According to DFT (r2SCAN), a film, in (100) orientation, of RuAl8 (~13 Å thick ({110} of the parent cubic lattice), outermost Al replaced by Co) (remark: doubtful) has a work function of 4.38 eV. At the PET-OMAD-S (machine-learned potential) level, WGe2 [Cmcm] shows a volume of 15.1 Å³/atom. At the DFT (r2SCAN) level, a neutral Sc-on-V antisite in ScVF6 [Fm-3m] (32-atom cell) (remark: doubtful: the cells may be in different spin or electronic states, so their differences needn't come from the stated change) shows a density of states within about 0.4 eV of the Fermi level of 0.306 states/eV per atom. At the DFT (r2SCAN) level, I replacing S (I_S) (site 2 of 3) in Cu3AsS4 [Pmn21] (site fraction 1/16) shows a lattice constant a of 7.422 Å, a lattice constant b of 6.461 Å, a lattice constant c of 6.260 Å, a mean distance from the doped site to its 4 nearest neighbours of 2.725 Å and a change in volume per atom of 3.684 %.